According to r2SCAN, a (001)-oriented Ca₂MgScAlSiS₈ surface (P2₁/m) has a surface energy of 0.58 J/m².
According to r²SCAN+rVV10, a (010)-oriented wurtzite-derived Mg₂SbN₃ surface has a surface energy of 1.69 J/m².
According to r2SCAN, a (112̄)-oriented Y₂MgHfS₆ surface (P2₁/c) has a surface energy of 0.68 J/m².
At the r²SCAN+rVV10 level, a (131)-oriented Hg₅Cd₁₂SnSe₆S₁₂ surface (Cm) shows a surface energy of 0.40 J/m².
At the r²SCAN+rVV10 level, the (0001) surface of TlGa11Sb12 (P3m1) (remark: may be polar) shows a surface energy of 0.76 J/m².
At the r2SCAN level, the (001) surface of Ni8Ir18Au (Immm) (no spin) shows a surface energy of 2.58 J/m².
At the r2SCAN level, a (111̄)-oriented SnSi₂O₆ surface (C2/c) (remark: perhaps lowered by a distortion) shows a surface energy of 1.68 J/m².
According to r2SCAN, the (116) surface of Be2GeSiAs4 (I-4) has a surface energy of 1.06 J/m².
According to r2SCAN, a (001)-oriented La₂AcBC₂N surface (Cmcm) has a surface energy of 0.88 J/m².
According to r2SCAN, a (100)-oriented tetragonal perovskite PbVO₃ surface has a surface energy of 0.78 J/m².
According to r2SCAN, a (112)-oriented Y₄Al₄O₁₁ surface (P1) (remark: may be polar) has a surface energy of 1.57 J/m².
At the r2SCAN level, the (110) surface of TaNb2O6 (P-421m) shows a surface energy of 1.22 J/m².
At the r2SCAN level, a (001)-oriented CaIr₂Be₂ surface (I4/mmm) shows a surface energy of 1.57 J/m².
At the r2SCAN level, a (011̄2)-oriented ScSbO₃ surface (R3m) shows a surface energy of 0.97 J/m².
According to r2SCAN, a (310)-oriented Nb₁₆Co₁₆AlGe₁₂Si₃ surface (I4̄3m) (spin polarisation off) has a surface energy of 2.79 J/m².
According to r²SCAN+rVV10, a (100)-oriented Er₂RhSi₃ surface (C222₁) has a surface energy of 1.56 J/m².
According to r2SCAN, a (0001)-oriented Li₂Hf₃N₄ surface (P6₃mc) has a surface energy of 0.35 J/m².
According to r2SCAN, a (101)-oriented FeCoSi₂ surface (P2₁) has a surface energy of 2.19 J/m².
At the r²SCAN+rVV10 level, a (110)-oriented TiSb₂ surface (I4/mcm) shows a surface energy of 1.19 J/m².
At the r2SCAN level, a (102)-oriented MgCdZn₂Te₄ surface (I4̄2m) shows a surface energy of 0.31 J/m².
According to r2SCAN, a (022̄1)-oriented Ba₄CuZn₃Si₁₉ surface (R3c) has a surface energy of 0.87 J/m².
According to PBEsol, a (101̄2)-oriented Li₇RuBi surface (P3m1) has a surface energy of 0.12 J/m².
According to r2SCAN, a (010)-oriented YAgF₄ surface (Cm) has a surface energy of 0.96 J/m².
According to r2SCAN, a (201)-oriented BaTi(PO₄)₂ surface (C2/m) has a surface energy of 0.76 J/m².